unsupported 6-cation-layer ZrO2 (110) slab cleaved from the tetragonal P42/nmc phase, indices for (a, b, c) = (3.6, 3.6, 5.2) Å, substitutional NH on O sites, 2 per 26 Å² on each side by HSE06 on r2SCAN+rVV10 geometries (remark: this method missed its lab check; it may have no barrier to the lower form; sensitive to the arrangement of H; only metastable; the k-mesh can miss a band edge) -> ionization energy from the bulk VBM averaged over both surfaces 6.83 eV